First-principles data

compound	space group	theory	density of states within about 0.2 eV of the Fermi energy [states/eV per atom]	mean magnitude of the group velocity on the Fermi surface [10⁵ m/s]
Al2 Ru1	Fm-3m, cubic	r2SCAN+SOC	0.382	8.162